DFT results

O vacancy with added 2 F near the interface of SiO2 on relaxed Si0.5Ge0.5(001), in the amorphous SiO2, 0.0 Å away from interface 1 | r²SCAN (remark: one site in one model; not checked against measurements) | binding energy (positive if bound) relative to 2 separate atoms of interstitial F 8.8 Å into the Si0.5Ge0.5 (Fermi level at the VBM of Si0.5Ge0.5): 3.78 eV | binding energy (positive if bound) relative to 2 separate atoms of interstitial F 8.8 Å into the Si0.5Ge0.5 (Fermi level at mid-gap of Si0.5Ge0.5): 4.21 eV | binding energy (positive if bound) relative to 2 separate atoms of interstitial F 8.8 Å into the Si0.5Ge0.5 (Fermi level at the CBM of Si0.5Ge0.5): 3.62 eV